HSE06@PBE gives cotunnite-type PbF2 a calculated VBM–CBM gap of 5.48 eV. Measurements on PbF2 (phase not stated) find a band gap of 5.8 eV (300 K).
DFT (PBEsol) predicts that ZrSi2O6 (#5) (using the GeSi2O6 cell parameters) has a calculated VBM–CBM gap of 5.22 eV.
PBE+D3(BJ) predicts that TaNbO2S2 (#8) (ε_biax = +2.4% in the (100) plane, all other strains zero) has a calculated VBM–CBM gap of 0.00 eV.
DFT-LDA gives Al3V3N8 (#166) (-3% equibiaxial strain in (0001)) a calculated VBM–CBM gap of 0.16 eV.
rSCAN gives CdZnSeTe (Pmm2) (-1% biaxial strain in the (001) plane) a calculated VBM–CBM gap of 1.16 eV.
HSE06@PBE gives Ge2CO6 (#21) (using the Si2CO6 cell parameters) a calculated VBM–CBM gap of 5.98 eV.
MS2 gives Zn2SSe (P-4m2) (-2.4% biaxial strain in the (001) plane, other dimensions held) a calculated VBM–CBM gap of 2.15 eV.
GW (G0W0 from PBEsol) predicts that In2ScAlN4 (#8) (+2% [100] uniaxial strain) has a calculated VBM–CBM gap of 2.00 eV.